VASP (PBEsol) gives Mg-doped GaP (1.2×10¹⁵ cm⁻³) under +0.52% strain an E<sub>bind</sub> of 43.5 meV, an rms radius r<sub>rms</sub> of 2.58 nm and a dopant freeze-out temperature of 81.6 K.
VASP (PBEsol) predicts that silicon strained by +0.33% and containing 1×10¹⁴ aluminum atoms per cm³ has an E<sub>bind</sub> of 41.0 meV, an rms radius r<sub>rms</sub> of 2.64 nm and a dopant freeze-out temperature of 59.3 K.
VASP (r²SCAN) predicts that GaAs with 1×10¹⁵ cm⁻³ Ge at +0.5% strain has an E<sub>bind</sub> of 25.7 meV, an rms radius r<sub>rms</sub> of 3.71 nm and a dopant freeze-out temperature of 57.6 K.
VASP (r²SCAN) predicts that InP with 1×10¹³ cm⁻³ Cd at +0.3% strain has an E<sub>bind</sub> of 45.9 meV, an rms radius r<sub>rms</sub> of 2.33 nm and a dopant freeze-out temperature of 51.8 K.
VASP (PBEsol) predicts that silicon strained by +0.6% and containing 9×10¹⁴ boron atoms per cm³ has an E<sub>bind</sub> of 32.9 meV, an rms radius r<sub>rms</sub> of 3.15 nm and a dopant freeze-out temperature of 65.2 K.